- intermetallic Mg<sub>3</sub>ScZr<sub>2</sub> [C2/m, monoclinic], hafnium replacing zirconium (next to 3 Mg, 3 Sc and 6 Zr), sublattice concentration 1/12: DFT-r2SCAN lattice parameter along the a axis 19.97 angstrom, cell parameter along the b axis 3.161 angstrom, lattice parameter c 10.13 angstrom, mean dopant-site bond length (CN = 12) 3.165 angstrom, volume change per atom -0.150 %
- tantalum niobium carbide (TaNb<sub>5</sub>C<sub>6</sub>) [P-3m1, trigonal], phosphorus replacing carbon (site 3 of 3), sublattice concentration 1/24: DFT-r2SCAN lattice parameter along the a axis 3.187 angstrom, lattice parameter c 15.62 angstrom, mean dopant-site bond length (CN = 6) 2.441 angstrom, volume change per atom 1.920 %